First-principles data

* bixbyite In2O3, Mg(In)–Zr(In), charge +1, spin 1/2, on the In site with 6 O at a mean 2.18 Å and the In site with 6 O at a mean 2.19 Å, about C1 symmetry, nucleus: In with 6 O at 2.12 to 2.32 Å, 4.82 Å from the atom with the most spin: DD-PBE0 on HSE06 geometries (remark: the isotropic part lacks core polarization) isotropic ¹¹⁵In hyperfine coupling a -56.3 MHz, axial ¹¹⁵In hyperfine coupling b (A∥ = a + 2b) 1.52 MHz
* zinc blende InP in F-43m, In(P), charge 0, spin 1, about C3v symmetry, nucleus: In with 4 P at 2.54 to 2.56 Å, 6.56 Å from the atom with the most spin, mean of 3 alike: HSE06 (remark: the isotropic part lacks core polarization) isotropic ¹¹⁵In hyperfine coupling a 15.2 MHz, axial ¹¹⁵In hyperfine coupling b (A∥ = a + 2b) 2.07 MHz
* monoclinic HfO2 in P21/c, C(O)–In(Hf), charge 0, spin 1/2, on the O site with 3 Hf at a mean 2.08 Å, about C1 symmetry, nucleus: In with 5 O at 2.05 to 2.42 Å and 1 C at 2.10 Å, part of the defect, 2.1 Å from the atom with the most spin: DD-PBE0 on HSE06 geometries (remark: the isotropic part lacks core polarization) isotropic ¹¹⁵In hyperfine coupling a -354 MHz, axial ¹¹⁵In hyperfine coupling b (A∥ = a + 2b) 6.79 MHz